Formula & System & Theory & Remark & Total EI cross section (70 eV) [Å²] & Total EI cross section (100 eV) [Å²] & Total EI cross section (200 eV) [Å²] & Total EI cross section (500 eV) [Å²] & Total EI cross section (1000 eV) [Å²] \\
\hline
gaseous RhS2 & name: rhodium disulfide & binary-encounter-Bethe (BEB) theory on Hartree-Fock orbitals with an ωB97M-V threshold & not checked against measurements; its ionization threshold is unsure; Hartree-Fock's electronic state may differ from DFT's; a ground state's spin is unsure; a species has a lower, rearranged form & 11.7 & 11.3 & 8.89 & 5.21 & 3.16 \\
gaseous MnCpF & name: (cyclopentadienyl)fluoromanganese & binary-encounter-Bethe (BEB) theory on Hartree-Fock orbitals with an ωB97M-V threshold & not checked against measurements; its ionization threshold is unsure; Hartree-Fock's electronic state may differ from DFT's & 13.9 & 13.9 & 11.6 & 7.19 & 4.47 \\
gaseous ScEtCl2 & name: dichloro(ethyl)scandium & binary-encounter-Bethe (BEB) theory on Hartree-Fock orbitals with an ωB97M-V threshold & not checked against measurements; Hartree-Fock's electronic state may differ from DFT's & 14.9 & 14.4 & 11.3 & 6.57 & 3.96 \\
gaseous Al(CF3)2 & name: bis(trifluoromethyl)aluminium & binary-encounter-Bethe (BEB) theory on Hartree-Fock orbitals with an ωB97M-V threshold & not checked against measurements & 10.0 & 10.7 & 9.84 & 6.51 & 4.15 \\
gaseous CuCl(SMe2) & name: chloro(dimethyl sulfide)copper & binary-encounter-Bethe (BEB) theory on Hartree-Fock orbitals with an ωB97M-V threshold & not checked against measurements; its ionization threshold is unsure; Hartree-Fock's electronic state may differ from DFT's & 14.6 & 14.6 & 12.2 & 7.62 & 4.77 \\
gaseous Zr(OtBu)4 & name: tetrakis(tert-butoxo)zirconium & binary-encounter-Bethe (BEB) theory on Hartree-Fock orbitals with an ωB97M-V threshold & not checked against measurements; Hartree-Fock's electronic state may differ from DFT's & 51.2 & 50.7 & 41.1 & 24.5 & 14.9 \\
gaseous VCl3(NMe2) & name: trichloro(dimethylamido)vanadium & binary-encounter-Bethe (BEB) theory on Hartree-Fock orbitals with an ωB97M-V threshold & not checked against measurements; its ionization threshold is unsure; Hartree-Fock's electronic state may differ from DFT's & 19.3 & 18.8 & 15.0 & 8.87 & 5.39 \\
gaseous SbPhCl2 & name: dichloro(phenyl)antimony & binary-encounter-Bethe (BEB) theory on Hartree-Fock orbitals with an ωB97M-V threshold & not checked against measurements & 22.2 & 21.3 & 16.6 & 9.55 & 5.75 \\
gaseous VCl4 & name: vanadium tetrachloride & binary-encounter-Bethe (BEB) theory on Hartree-Fock orbitals with an ωB97M-V threshold & not checked against measurements; its ionization threshold is unsure; Hartree-Fock's electronic state may differ from DFT's & 15.5 & 14.9 & 11.7 & 6.83 & 4.13 \\
gaseous Ga(O2CH)2 & name: bis(formato)gallium & binary-encounter-Bethe (BEB) theory on Hartree-Fock orbitals with an ωB97M-V threshold & not checked against measurements & 10.7 & 11.1 & 9.73 & 6.29 & 4.00 \\
gaseous SiCpCl3 & name: trichloro(cyclopentadienyl)silane & binary-encounter-Bethe (BEB) theory on Hartree-Fock orbitals with an ωB97M-V threshold & not checked against measurements & 21.7 & 21.0 & 16.5 & 9.55 & 5.76 \\
gaseous SiCl2(OEt) & name: dichloro(ethoxo)silicon & binary-encounter-Bethe (BEB) theory on Hartree-Fock orbitals with an ωB97M-V threshold & not checked against measurements & 15.0 & 14.7 & 11.7 & 6.84 & 4.14 \\
gaseous AsH2(iPr) & name: isopropylarsine & binary-encounter-Bethe (BEB) theory on Hartree-Fock orbitals with an ωB97M-V threshold & not checked against measurements & 12.8 & 12.2 & 9.38 & 5.36 & 3.21 \\
gaseous Rh(O2CH)2 & name: bis(formato)rhodium & binary-encounter-Bethe (BEB) theory on Hartree-Fock orbitals with an ωB97M-V threshold & not checked against measurements; Hartree-Fock's electronic state may differ from DFT's & 12.5 & 13.0 & 11.4 & 7.23 & 4.53 \\
gaseous Mg(vinyl)2 & name: divinylmagnesium & binary-encounter-Bethe (BEB) theory on Hartree-Fock orbitals with an ωB97M-V threshold & not checked against measurements & 13.5 & 12.7 & 9.67 & 5.50 & 3.29 \\
gaseous InBr & name: indium monobromide & binary-encounter-Bethe (BEB) theory on Hartree-Fock orbitals with an ωB97M-V threshold & not checked against measurements & 8.54 & 8.03 & 6.21 & 3.67 & 2.24 \\
gaseous RuCl2Br & name: bromodichlororuthenium & binary-encounter-Bethe (BEB) theory on Hartree-Fock orbitals with an ωB97M-V threshold & not checked against measurements; Hartree-Fock's electronic state may differ from DFT's & 13.8 & 13.3 & 10.5 & 6.16 & 3.73 \\
gaseous CuBr & name: copper monobromide & binary-encounter-Bethe (BEB) theory on Hartree-Fock orbitals with an ωB97M-V threshold & not checked against measurements; its ionization threshold is unsure; Hartree-Fock's electronic state may differ from DFT's & 7.75 & 7.52 & 6.20 & 3.95 & 2.52 \\
gaseous Ga(hfac) & name: (hexafluoroacetylacetonato)gallium & binary-encounter-Bethe (BEB) theory on Hartree-Fock orbitals with an ωB97M-V threshold & not checked against measurements & 16.4 & 17.4 & 15.9 & 10.5 & 6.74 \\
gaseous SiFI & name: fluoroiodosilylene & binary-encounter-Bethe (BEB) theory on Hartree-Fock orbitals with an ωB97M-V threshold & not checked against measurements & 9.02 & 8.44 & 6.40 & 3.65 & 2.19 \\
gaseous Hf(iPr)(OMe)3 & name: isopropyltrimethoxohafnium & binary-encounter-Bethe (BEB) theory on Hartree-Fock orbitals with an ωB97M-V threshold & not checked against measurements; Hartree-Fock's electronic state may differ from DFT's & 25.0 & 24.7 & 20.1 & 12.1 & 7.37 \\
gaseous TiF2Cl & name: chlorodifluorotitanium & binary-encounter-Bethe (BEB) theory on Hartree-Fock orbitals with an ωB97M-V threshold & not checked against measurements; Hartree-Fock's electronic state may differ from DFT's; may be too high, from the shift of the highest orbital & 8.63 & 8.66 & 7.29 & 4.54 & 2.82 \\
gaseous MoHF & name: fluorohydridomolybdenum & binary-encounter-Bethe (BEB) theory on Hartree-Fock orbitals with an ωB97M-V threshold & not checked against measurements; Hartree-Fock's electronic state may differ from DFT's & 6.35 & 6.31 & 5.26 & 3.24 & 2.00 \\
gaseous NbI2 & name: niobium diiodide & binary-encounter-Bethe (BEB) theory on Hartree-Fock orbitals with an ωB97M-V threshold & not checked against measurements; Hartree-Fock's electronic state may differ from DFT's & 15.1 & 13.9 & 10.2 & 5.67 & 3.36 \\